* tetragonal Fe4Co3(001) surface in I4/mmm, No. 139, thickness t = 9.8 Å: r²SCAN mean nearest-neighbour (NN) spacing 2.438 Å, film thickness (nucleus to nucleus) 8.434 Å, shortest interatomic contact 2.423 Å
* Mg2Rh5ZnB2 in P4/mbm, Ag substituting for Mg, 1 in 8: HISS N(E) within ~0.4 eV of EF 0.238 states/eV per atom
* ZrInSn in Cmcm, (001) surface, 10.4 Å film: HSE06 (remark: doubtful: it includes the strain energy of another functional's geometry) surface energy 1.19 J/m²
* VSe2 in C2/m: r2SCAN+D3(BJ) N(E) within ~0.4 eV of EF 0.586 states/eV per atom